compound; system; functional; remark; result
amorphous multicomponent oxide with In, Ga and Zn cations in a mole ratio of 3:1:1; "O atom (bonded to 4 In; 3.32 Å from the defect) at an O vacancy holding one H (charge -1; as H on metal; the missing O was bonded to 2 In and 2 Zn; nearest metals Ga at 1.6 Å, In at 1.6 Å, Zn at 2.1 Å, Ga at 3.2 Å and Zn at 3.4 Å)"; LAK on r2SCAN geometries; "such values missed their lab check; a learned potential made the glass; it may ionize in a larger cell; metals trap two of the electrons, and in HSE06 such forms are almost never as stable as charge +1"; C_Q (e²qQ/h) of ¹⁷O -1.95 MHz
low-density amorphous InGaZnO₄ (5.24 g/cm³); "O atom (bonded to 2 In and 1 Zn; 3.59 Å from the defect) at interstitial H (charge -1; as a hydroxyl; nearest metals In at 2.4 Å, In at 2.5 Å, Zn at 2.6 Å, Zn at 2.8 Å and Ga at 3.1 Å)"; HSE06 on r2SCAN geometries; "such values missed their lab check; a learned potential made the glass; metals trap two of the electrons, and in HSE06 such forms are almost never as stable as charge +1; includes a lasting rearrangement of the glass"; C_Q (e²qQ/h) of ¹⁷O 6.13 MHz
amorphous multicomponent oxide with In, Ga and Zn cations in a mole ratio of 1:1:4; "O atom (bonded to 1 Ga and 3 Zn; 3.17 Å from the defect) at an O vacancy (charge 0; the missing O was bonded to 1 Ga and 2 Zn; nearest metals Ga at 1.5 Å, Zn at 1.7 Å, Zn at 1.7 Å, Zn at 3.4 Å and Zn at 3.4 Å)"; HSE06 on r2SCAN geometries; "such values missed their lab check; a learned potential made the glass"; C_Q (e²qQ/h) of ¹⁷O 2.27 MHz
amorphous InZnO_x (In/Zn = 2/1); "O atom (bonded to 3 In and 1 Zn; to 2 In and 1 Zn without the defect; 3.38 Å from the defect) at interstitial H (charge +1; as a hydroxyl; nearest metals In at 2.6 Å, Zn at 2.6 Å, In at 2.7 Å, In at 3.1 Å and In at 3.2 Å)"; HSE06 on r2SCAN geometries; "such values missed their lab check; a learned potential made the glass; includes a lasting rearrangement of the glass"; C_Q (e²qQ/h) of ¹⁷O -3.30 MHz
amorphous In-Ga-Zn oxide (In:Ga:Zn = 2:3:1); "O atom (bonded to 1 In and 2 Ga; 2.69 Å from the defect) at an O vacancy holding two H (charge 0; as two H on metals; the missing O was bonded to 2 In, 1 Ga and 1 Zn; nearest metals In at 1.8 Å, Ga at 2.1 Å, Zn at 2.4 Å, In at 2.4 Å and In at 3.4 Å)"; r2SCAN; "such values missed their lab check; a learned potential made the glass"; "C_Q (e²qQ/h) of ¹⁷O 4.93 MHz; quadrupole asymmetry parameter η 0.29"
amorphous In-Ga-Zn oxide (In:Ga:Zn = 2:1:3); "O atom (bonded to 2 In and 1 Zn; to 3 In and 1 Zn without the defect; 3.82 Å from the defect) at interstitial H (charge +1; as a hydroxyl; nearest metals Zn at 2.5 Å, In at 2.7 Å, In at 2.7 Å, In at 2.7 Å and Zn at 2.9 Å)"; r2SCAN; "such values missed their lab check; a learned potential made the glass; includes a lasting rearrangement of the glass"; "C_Q (e²qQ/h) of ¹⁷O -5.05 MHz; quadrupole asymmetry parameter η 0.80"
amorphous In-Zn oxide (In:Zn = 1:1); O atom (bonded to 3 In and 1 Zn at 1.93 to 2.30 Å), defect-free, quenched sample 1; LAK on r2SCAN geometries; "such values missed their lab check; a learned potential made the glass"; C_Q (e²qQ/h) of ¹⁷O -2.34 MHz
amorphous Ga₂O₃ (a-Ga₂O₃); "O atom (bonded to 2 Ga; to 3 Ga without the defect; 1.59 Å from the defect) at interstitial H (charge -1; as a hydroxyl; nearest metals Ga at 2.2 Å, Ga at 2.7 Å, Ga at 3.0 Å, Ga at 3.2 Å and Ga at 3.3 Å)"; HSE06 on r2SCAN geometries; "such values missed their lab check; a learned potential made the glass; metals trap two of the electrons, and in HSE06 such forms are almost never as stable as charge +1; includes a lasting rearrangement of the glass"; C_Q (e²qQ/h) of ¹⁷O 4.64 MHz
amorphous InZnO_x (In/Zn = 1/3); "O atom (bonded to 3 Zn; to 4 Zn without the defect; 1.62 Å from the defect) at an O vacancy holding two H (charge +2; as one H on metal and a hydroxyl; the missing O was bonded to 1 In and 3 Zn; nearest metals Zn at 1.9 Å, Zn at 1.9 Å, In at 2.4 Å, Zn at 2.5 Å and Zn at 3.0 Å)"; LAK on r2SCAN geometries; "such values missed their lab check; a learned potential made the glass; the sign means little, as η is near 1"; C_Q (e²qQ/h) of ¹⁷O -3.29 MHz
amorphous InGaO_x (In/Ga = 1/5); "O atom (bonded to 2 Ga; to 1 In and 2 Ga without the defect; 1.52 Å from the defect) at interstitial H (charge -1; as a hydroxyl; nearest metals Ga at 2.5 Å, Ga at 2.5 Å, Ga at 2.7 Å, Ga at 3.0 Å and Ga at 3.1 Å)"; r2SCAN; "such values missed their lab check; a learned potential made the glass; metals trap two of the electrons, and in HSE06 such forms are almost never as stable as charge +1; includes a lasting rearrangement of the glass"; "C_Q (e²qQ/h) of ¹⁷O 4.20 MHz; quadrupole asymmetry parameter η 0.54"
amorphous multicomponent oxide with In, Ga and Zn cations in a mole ratio of 5:1:3; "O atom (bonded to 2 Ga and 1 Zn; 2.96 Å from the defect) at an O vacancy holding one H (charge +1; as H on metal; the missing O was bonded to 1 Ga and 2 Zn; nearest metals Ga at 1.9 Å, Zn at 2.0 Å, Zn at 2.3 Å, In at 3.0 Å and Ga at 3.4 Å)"; HSE06 on r2SCAN geometries; "such values missed their lab check; a learned potential made the glass"; C_Q (e²qQ/h) of ¹⁷O 5.91 MHz
amorphous In-Ga-Zn oxide (In:Ga:Zn = 1:2:1); "O atom (bonded to 1 In, 1 Ga and 1 Zn; 3.50 Å from the defect) at interstitial H (charge -1; as a hydroxyl; nearest metals Zn at 2.5 Å, Zn at 2.5 Å, Zn at 2.5 Å, Ga at 3.2 Å and Ga at 3.2 Å)"; r2SCAN; "such values missed their lab check; a learned potential made the glass; metals trap two of the electrons, and in HSE06 such forms are almost never as stable as charge +1; includes a lasting rearrangement of the glass"; "C_Q (e²qQ/h) of ¹⁷O 4.89 MHz; quadrupole asymmetry parameter η 0.34"
amorphous In-Ga-Zn oxide (In:Ga:Zn = 4:2:3); O atom (bonded to 1 In, 1 Ga and 1 Zn at 1.80 to 2.14 Å), defect-free, quenched sample 6; r2SCAN with semicore states; "such values missed their lab check; a learned potential made the glass"; C_Q (e²qQ/h) of ¹⁷O 4.01 MHz
amorphous In-Ga-Zn oxide (In:Ga:Zn = 1:3:2); "O atom (bonded to 2 Ga and 1 Zn; 3.49 Å from the defect) at interstitial H (charge +1; as a hydroxyl; nearest metals Zn at 2.5 Å, In at 2.5 Å, Ga at 2.5 Å, Zn at 2.6 Å and In at 2.7 Å)"; LAK on r2SCAN geometries; "such values missed their lab check; a learned potential made the glass"; C_Q (e²qQ/h) of ¹⁷O 3.21 MHz
amorphous GaZnO_x (Ga/Zn = 1/5); "O atom (bonded to 4 Zn; 3.16 Å from the defect) at an O vacancy holding two H (charge 0; as two H on metals; the missing O was bonded to 4 Zn; nearest metals Zn at 1.7 Å, Zn at 1.8 Å, Zn at 2.8 Å, Zn at 2.9 Å and Zn at 3.7 Å)"; HSE06 on r2SCAN geometries; "such values missed their lab check; a learned potential made the glass"; C_Q (e²qQ/h) of ¹⁷O -2.85 MHz
amorphous In-Ga-Zn oxide (In:Ga:Zn = 10:1:1); "O atom (bonded to 4 In; 3.19 Å from the defect) at interstitial H (charge -1; as a hydroxyl; nearest metals In at 2.4 Å, In at 2.5 Å, In at 2.6 Å, In at 2.7 Å and In at 2.9 Å)"; LAK on r2SCAN geometries; "such values missed their lab check; a learned potential made the glass; the structure isn't a minimum in HSE06; it may ionize in a larger cell; metals trap two of the electrons, and in HSE06 such forms are almost never as stable as charge +1; includes a lasting rearrangement of the glass"; C_Q (e²qQ/h) of ¹⁷O 3.22 MHz